{"formula": "As₂MgP₄Zn₂", "sg": "P4̄2m", "xc": "PBE", "density of states within about 0.4 eV of the Fermi energy [states/eV per atom]": 0.249}